Simulation summary

Compound & System & Method & Remark & Result \\
\hline
non-crystalline InGaZnO$_{4}$ & Ga atom (bonded to 4 O; 3.33 Å from the defect) at interstitial H (charge -1; as H on metal; nearest metals Zn at 1.6 Å, Ga at 1.8 Å, Ga at 2.7 Å, In at 3.1 Å and Ga at 3.3 Å) & DFT-r2SCAN & not checked against measurements; a learned potential made the glass; usually not the lowest form at this charge; without the cell's charged background, about 0.2 eV higher per unit of positive charge; with the core hole its sign may differ & initial-state Ga 1s core-level shift (CLS) from the mean Ga binding energy in the defect-free film -0.27 eV; change in the atom's initial-state Ga 1s binding energy on introducing the defect -0.01 eV \\
α-quartz silica & aluminum incorporated on the silicon sublattice next to carbon incorporated on the oxygen sublattice, charge +3 & DFT-r2SCAN & such values missed their lab check & O 1s initial-state CLS (binding-energy scale, perfect-crystal reference) of one atom at a distance of 4.3 Å from the defect centre 2.67 eV; Si 2p initial-state CLS (binding-energy scale, perfect-crystal reference) of one atom at a distance of 4.7 Å from the defect centre 3.21 eV \\